With r2SCAN, we obtain for O on P's site in zinc-blende GaP [F-43m] (in its lowest form at each charge) (remark: not checked against measurements) a relaxation volume (charge -1, Fermi level at the valence band top) of -15.5 Å³, a relaxation volume (charge -1, Fermi level at the conduction band bottom) of -12.5 Å³, a slope of the formation energy with tensile biaxial strain in the (001) plane (charge -1, Fermi level at the valence band top, minimum over orientations) of 39 meV/%, a slope of the formation energy with tensile biaxial strain in the (001) plane (charge -1, Fermi level at the valence band top, maximum over orientations) of 215 meV/%, a slope of the formation energy with tensile strain under uniaxial stress along [110] (charge -1, Fermi level at the valence band top, minimum over orientations) of -23 meV/% and a slope of the formation energy with tensile strain under uniaxial stress along [110] (charge -1, Fermi level at the valence band top, maximum over orientations) of 114 meV/%. Calculations on a native zinc interstitial (Zn(i)) in O1 Zn1 (in its lowest form at each charge) with HSE06 (remark: not checked against measurements) yield a relaxation volume (charge +2, Fermi level at the valence band top) of 14.0 Å³, a relaxation volume (charge +2, Fermi level at the conduction band bottom) of 19.2 Å³, a slope of the formation energy with tensile biaxial strain in the (001) plane (charge +2, Fermi level at the valence band top) of -190 meV/% and a slope of the formation energy with tensile strain under uniaxial stress along [100] (charge +2, Fermi level at the valence band top) of -54 meV/%. With r2SCAN, we obtain for Fe on Cu's site in CuAl2 [I4/mcm] (remark: it's magnetic in only some functionals) a relaxation volume (192-site supercell) of -1.7 Å³, a distance from the defect atom to the nearest Cu atom of 2.42 Å, a Bader charge of the Fe defect atom of -3.09 e and a local magnetic moment of the Fe defect atom along the cell's of 1.44 μB. Calculations on substitutional boron complexed with substitutional magnesium (BC–MgC) in cubic diamond (C) (in its lowest form at each charge) with r2SCAN yield a relaxation volume (charge -1, Fermi level at the valence band top) of 11.4 Å³, a relaxation volume (charge -1, Fermi level at the conduction band bottom) of 10.6 Å³, a slope of the formation energy with tensile biaxial strain in the (001) plane (charge -1, Fermi level at the valence band top) of -575 meV/%, a slope of the formation energy with tensile strain under uniaxial stress along [110] (charge -1, Fermi level at the valence band top, minimum over orientations) of -329 meV/% and a slope of the formation energy with tensile strain under uniaxial stress along [110] (charge -1, Fermi level at the valence band top, maximum over orientations) of -238 meV/%. With RPBE, we obtain for interstitial B in Ag [Fm-3m] (in the lowest form on its migration path) (remark: a doubtful electronic state; the same calculation in PBEsol missed its lab check) a relaxation volume of 11.8 Å³. Calculations on Ir on Mo's site in alpha-MoSi2 [I4/mmm] with PBEsol (remark: not checked against measurements) yield a relaxation volume of -0.4 Å³, a slope of the formation energy with tensile biaxial strain in the (001) plane of -37 meV/% and a slope of the formation energy with tensile strain under uniaxial stress along [100] of -14 meV/%. With HSE06, we obtain for a substitutional nitrogen impurity at the oxygen site complexed with an indium monovacancy (NO–VIn) in bixbyite In2O3 [Ia-3, cubic] (in its lowest form at each charge) (remark: not checked against measurements) a relaxation volume (charge +2, Fermi level at the valence band top) of 4.5 Å³, a relaxation volume (charge +2, Fermi level at the conduction band bottom) of 16.4 Å³, a slope of the formation energy with tensile biaxial strain in the (001) plane (charge +2, Fermi level at the valence band top, minimum over orientations) of -60 meV/%, a slope of the formation energy with tensile biaxial strain in the (001) plane (charge +2, Fermi level at the valence band top, maximum over orientations) of -40 meV/%, a slope of the formation energy with tensile strain under uniaxial stress along [110] (charge +2, Fermi level at the valence band top, minimum over orientations) of -37 meV/% and a slope of the formation energy with tensile strain under uniaxial stress along [110] (charge +2, Fermi level at the valence band top, maximum over orientations) of 4 meV/%. With PBEsol, we obtain for an interstitial boron atom (B(i)) in Mg1 O1 (in the lowest form on its migration path) (remark: not checked against measurements) a relaxation volume (charge -1, Fermi level at the valence band top) of 24.9 Å³ and a relaxation volume (charge -1, Fermi level at the conduction band bottom) of 15.1 Å³. With r2SCAN, we obtain for F substituting for Ta in an off-center position in Si2 Ta1 [P6222, hexagonal] a relaxation volume (243-site supercell) of 2.5 Å³, a distance from the defect atom to the nearest Si atom of 1.74 Å, a displacement of the F defect atom from the center of its site of 1.20 Å and a Bader charge of the F defect atom of -0.95 e. Calculations on interstitial H next to interstitial H in CaF2 [Fm-3m] (in its lowest form at each charge) with r2SCAN (remark: not checked against measurements) yield a relaxation volume (charge 0) of 4.9 Å³, a slope of the formation energy with tensile biaxial strain in the (001) plane (charge 0) of -40 meV/%, a slope of the formation energy with tensile strain under uniaxial stress along [110] (charge 0, minimum over orientations) of -15 meV/% and a slope of the formation energy with tensile strain under uniaxial stress along [110] (charge 0, maximum over orientations) of -6 meV/%. Calculations on H migration by the interstitial mechanism in ZrB2 [P6/mmm] (at the highest saddle for diffusion in three dimensions, H next to 2 B) with r2SCAN (remark: rough, from a coarse k-mesh) yield a relaxation volume of 3.9 Å³. With r2SCAN, we obtain for a substitutional fluorine impurity at the oxygen site (FO) in rhombohedral perovskite LaAlO3 (in its lowest form at each charge) (remark: rough, as the host's stress is far from linear; not checked against measurements) a relaxation volume (charge +1, Fermi level at the valence band top) of 0.9 Å³, a relaxation volume (charge +1, Fermi level at the conduction band bottom) of 0.0 Å³, a slope of the formation energy with tensile biaxial strain in the (001) plane (charge +1, Fermi level at the valence band top) of -17 meV/%, a slope of the formation energy with tensile strain under uniaxial stress along [100] (charge +1, Fermi level at the valence band top, minimum over orientations) of -8 meV/% and a slope of the formation energy with tensile strain under uniaxial stress along [100] (charge +1, Fermi level at the valence band top, maximum over orientations) of -2 meV/%. With r2SCAN, we obtain for vanadium vacancy hopping in N1 V1 [P-6m2, hexagonal] (self-diffusion) a relaxation volume (in the lowest state) of -2.0 Å³ and a relaxation volume (at the transition state) of 0.8 Å³. Calculations on a substitutional carbon impurity at the arsenic site complexed with an interstitial hydrogen atom (C(As)–H(i)) in Al1 As1 (in its lowest form at each charge) with HSE06 (remark: not checked against measurements) yield a relaxation volume (charge 0) of -13.6 Å³, a slope of the formation energy with tensile biaxial strain in the (001) plane (charge 0) of 67 meV/%, a slope of the formation energy with tensile strain under uniaxial stress along [110] (charge 0, minimum over orientations) of 7 meV/% and a slope of the formation energy with tensile strain under uniaxial stress along [110] (charge 0, maximum over orientations) of 58 meV/%. Calculations on a substitutional copper impurity at the lanthanum site (CuLa) in A-type La2O3 (in its lowest form at each charge) with r2SCAN (remark: not checked against measurements) yield a relaxation volume (charge -1, Fermi level at the valence band top) of -4.7 Å³ and a relaxation volume (charge -1, Fermi level at the conduction band bottom) of -5.0 Å³. Calculations on a substitutional germanium impurity at the silicon site (GeSi) in Ni2 Si1 [Pnma, orthorhombic] with r2SCAN yield a relaxation volume (192-site supercell) of 2.7 Å³, a distance from the defect atom to the nearest Ni atom of 2.33 Å and a Bader charge of the Ge defect atom of 0.17 e.